Calculated properties

1. pristine (001) facet of C54-type TiSi$_2$, surface Ti atom (bonded to 8 Si, and to Cl of the adsorbate; 0.1 Å above the adsorbate-free surface's top heavy atom; one of 2 alike) beside intact adsorbed MoOCl4, adsorbate coverage of 0.64 per nm²: r2SCAN ΔSCF on r2SCAN+rVV10 geometries (remark: its lab check passed, but had no case like this; the thin slab distorts; the surface is metastable, as it has a lower form; partly dissociated, with a bond stretched by over 18%; at best metastable, as a reacted form is lower) Ti 2p3/2 initial-state shift vs. the substrate line 1.06 eV
2. pristine (001) facet of m-HfO$_2$, Ti atom (bonded to 4 Cl, and to O of the surface) of intact adsorbed TiCl4, adsorbate coverage of 0.95 per nm²: r2SCAN ΔSCF on r2SCAN+rVV10 geometries (remark: not checked against measurements; the surface is metastable, as it has a lower form; at best metastable, as a reacted form is lower; less sure for a transition metal in a compound) Ti 2p3/2 initial-state shift vs. Ti bound to 4 Cl in TiCl$_4$(g) -0.05 eV
3. zinc-blende ZnS(110), with one H2S for each top Zn, a third of them split into SH and H, Ti atom (in Cl3Ti; bonded to 3 Cl, and to S of the surface) of the adsorbed product of the step S-H* + TiCl4 → S-TiCl3* + HCl, coverage 0.82 per nm²: r2SCAN ΔSCF on r2SCAN+rVV10 geometries (remark: not checked against measurements; the surface is metastable, as it has a lower form; the product may have lower forms; less sure for a transition metal in a compound) Ti 2p3/2 initial-state shift vs. Ti bound to 4 Cl in TiCl$_4$(g) -1.22 eV
4. clean anatase-TiO$_2$(101) slab, surface Ti atom (bonded to 5 O, and to N of the adsorbate; 0.7 Å below the adsorbate-free surface's top heavy atom; one of 2 alike) beside intact adsorbed SiH(NMe2)3, adsorbate coverage of 0.86 per nm²: r2SCAN ΔSCF on r2SCAN+rVV10 geometries (remark: its lab check passed, but had no case like this; at best metastable, as a reacted form is lower; less sure for a transition metal in a compound) Ti 2p3/2 initial-state shift vs. the substrate line -0.12 eV